## Y$_3$GaN$_2$ in P6$_3$/mmc
r²SCAN results
K$_0$: 113 GPa

## Ra$_2$ZnTeO$_6$ in P6$_3$mc
r²SCAN results
K$_0$: 105 GPa

## MgIn$_2$(P$_2$S$_6$)$_2$ in P2
r²SCAN+rVV10 results
formation energy: -0.6 eV per atom

## TbMgRhIn$_3$ in Pmma
r²SCAN+rVV10 results
formation energy: -0.6 eV per atom